First-principles data

formula; symmetry; theory; atomic volume [Å^3/atom]
RbAgF4; I4/mcm; DFT-r2SCAN; 18.3